Compound	Symmetry	System	Functional	Remark	Result
AlHF₂* → AlF₂* + H* on Al/Ir-terminated IrAl(110)	-	-	r2SCAN+rVV10//rev-vdW-DF2	this method puts whole depositions too far uphill; a bond is so stretched that an adsorbate may be little more than its pieces	ΔE_rxn (species adsorbed separately) 0.09 eV
reaction As₂H₄(g) + e⁻ → AsH₂AsH⁺(g) + H⁻(g) + e⁻	-	parent molecule: diarsane	B2GP-PLYP-D3(BJ)//ωB97X-D3(BJ)	not checked against measurements	thermochemical threshold at 0 K 10.53 eV
P21/c Hf₀.₅Zr₀.₅O₂	-	εxx = εyy = +3% referred to the polar phase's (111) plane, this phase's own lowest-energy orientation, one SQS realization, Hf₁₆Zr₁₆O₆₄	HSE06 on r2SCAN+rVV10 geometries	not checked against measurements	calculated electronic band gap 5.64 eV
vacant Ga site near the interface of pseudomorphic Al₀.₅Ga₀.₅N on GaN(0001)	-	6.0 Å from interface 2 into the Al₀.₅Ga₀.₅N facing the N-polar (0001̄) face of GaN, bonded to 4 N	hybrid DFT (HSE06)	one site in one model; a broken-symmetry spin state; this method missed its lab check	effective correlation energy U (negative for negative-U behavior), charge state 0 0.71 eV
clean Ru(0001) vs. methylated amorphous SiO₂ as a proxy for SiOCH, with Si-CH₃ and OH densities of 2.8 and 1.4 nm⁻²	-	initial uptake of bis(cyclopentadienyl)ruthenium after the inhibitor aniline (100 Pa; a full layer wherever it stays), precursor supplied at 10 Pa	transition-state theory on rev-vdW-DF2//r2SCAN+rVV10 (no better than guessing on published processes)	this method missed its lab check on sticking probabilities; first steps on ideal surfaces, not a film's selectivity; one patch of a glass that a learned potential made; the slab may have a lower form; this approach missed its lab check on selectivity; uptake on Ru(0001) may be too high; uptake on SiOCH is rough	log10(R_Ru(0001)/R_SiOCH) for uptake at 150 °C 22.5; log10(R_Ru(0001)/R_SiOCH) for uptake at 250 °C 17.4; log10(R_Ru(0001)/R_SiOCH) for uptake at 350 °C 14.1
amorphous Si₃N₄, surface groups: 4.3 NH₂/nm² + 4.3 NH/nm²	-	dimethylbis(methylcyclopentadienyl)hafnium adsorbed on a full inhibitor layer of acetic acid (bound by AcOH + NH2* → C2H3O2* + NH3; 4.3 per nm²), supercell area of 1.16 nm²	HSE06-D3(BJ)//r2SCAN+rVV10	not checked against measurements; one patch of a glass that a learned potential made; the slab has a lower form	energy of molecular adsorption, with negative values meaning bound -0.99 eV
amorphous WO₃ surface bearing 4.1 OH groups per square nanometer, a model of the native oxide on W metal	-	reaction butanal → C4H7O* + H* (by C-H scission), surface cell area 1.46 nm², p = 10 Pa	transition-state theory on r2SCAN+rVV10	this method missed its lab check on sticking probabilities; a higher saddle may lie on the way; an unconfirmed saddle; its electronic state is in doubt; one patch of a glass that a learned potential made; the product can fall back, so it assumes a further step that takes 1 s; with estimated vibrations	log10 of the net rate per site in s⁻¹ at 150 °C, ignoring competing reactions -17.7; log10 of the net rate per site in s⁻¹ at 250 °C, ignoring competing reactions -14.6; log10 of the net rate per site in s⁻¹ at 350 °C, ignoring competing reactions -12.7; log10 of the net rate per site in s⁻¹ at 450 °C, ignoring competing reactions -12.6
NiSi	Pnma	neutral Ni vacancy, rich limits set by the pure elements or spontaneous vacancies, ignoring other compounds	optB86b-vdW on r2SCAN geometries	not checked against measurements	E_f (Ni-rich) 1.93 eV; E_f (Si-rich) 0.95 eV
aqueous oxidation of the Si-H bond of Si(SiH3)3-H (a cluster model of silicon) by H2O2 with NH3	-	1 mol dm⁻³ preassociated etchant, 3 further water molecules treated explicitly, oxidation in more than one elementary step	ωB97M-V/C-PCM//B3LYP-D4	this method missed its lab check; the change with temperature is unreliable; probably too high, as this functional overestimates saddles with a long O-O bond	decadic logarithm of the Eyring–Polanyi rate per bond in s⁻¹ at 80 °C with the pre-formed etchant complex at 1 mol dm⁻³ -7.8
gas-phase dissociative ionization e⁻ + WO2(NMe2)2 → WO2(NMe2)⁺ + NMe2 + 2 e⁻	-	-	PBE0-D3(BJ)//ωB97X-D3(BJ)	not checked against measurements	thermochemical threshold at 0 K 11.87 eV
W(110) surface carrying 14.2 adsorbed chlorine atoms per nm², with no termination before adsorption	-	cell area 0.85 nm²	r2SCAN+rVV10	a rebuilt layer, which a real surface needn't reach; from a provisional projection	mean ICOHP of the intact W–W back bonds before modification, for surface W bonded to 1 Cl of the added atoms -2.60 eV; average back-bond ICOHP to W after surface modification (unbroken bonds, surface W with 1 added Cl) -2.55 eV
tungsten carbide	P6̄m2	randomly distributed H_C substitutional defects, concentration 6% on the carbon sublattice, 2.9 per 100 sites overall	DFT-PBEsol	-	typical spacing from one hydrogen atom to the closest other hydrogen atom 5.15 Å; typical nearest-neighbor distance from H to C 2.74 Å; typical nearest-neighbor distance from H to W 2.10 Å; typical spacing from one carbon atom to the closest other carbon atom 2.83 Å; typical nearest-neighbor distance from C to W 2.18 Å; typical spacing from one tungsten atom to the closest other tungsten atom 2.82 Å
In₂O₃ (space group Ia-3) with 6.25% of the In atoms replaced by Zr (1.9×10²¹ cm⁻³)	-	periodically repeated neutral dopants, site with 6 O neighbors and point symmetry 2, r2SCAN lattice constants of the pristine host, no SOC	TASK on r2SCAN geometries	not checked against measurements; another form is close in energy, and other methods may prefer it	Fermi level position above the conduction band edge of the undoped host in the rigid-band approximation (RBA) at the same electron count 1.593 eV; Fermi-level density of states N(EF) for the same number of electrons in rigid host bands 2.4e+21 per eV per cm³
amorphous-phase InGaZnO₄	-	O atom (bonded to 3 In and 1 Zn; 3.43 Å from the defect) at an O vacancy (charge 0; the missing O was bonded to 1 In and 3 Zn; nearest metals In at 1.5 Å, Zn at 2.0 Å, Zn at 2.1 Å, Zn at 2.2 Å and Ga at 3.9 Å)	DFT (r2SCAN)	such values missed their lab check; a learned potential made the glass; the sign means little, as η is near 1	NQCC C_Q for ¹⁷O 2.38 MHz; electric field gradient asymmetry parameter 0.91
copper	Fm3̄m	pair of substitutional Al and Ru atoms on the Cu sublattice, 4.41 Å pair in a 108-site cell, parent sites 4.37 Å apart, 2 host atoms common to both first shells	DFT (r2SCAN)	-	relaxation volume change ΔV_rel on pairing 0.0 Å^3; maximum host-atom displacement 0.03 Å; Al Bader charge 1.76 e; d_min(Al-Cu) 2.53 Å; Al off-site displacement 0.02 Å; Ru Bader charge -0.26 e
reaction WH₂F₂(g) + e⁻ → WH₂F⁺(g) + F⁻(g) + e⁻	-	-	B2GP-PLYP-D3(BJ)//ωB97X-D3(BJ)	not checked against measurements; a ground state's spin is unsure	thermochemical threshold at 0 K 10.94 eV